Simulation summary

r2SCAN predicts that Al4Ni3Pt (R3, rhombohedral) has a C11 of 286 GPa, a C12 of 115 GPa, a C13 of 128 GPa, a C33 of 286 GPa, a C44 of 95.8 GPa and a C14 of 6.2 GPa.